First-principles data

| crystal | functional | interfacial separation [angstrom] |
|---|---|---|
| nickel (001) deposited on hafnium oxide (001) (tetragonal zirconia structure) | r²SCAN+rVV10 | 1.61 |
| rhenium (0001) deposited on lithium niobate (11−20) (lithium niobate structure) | r²SCAN+rVV10 | 1.29 |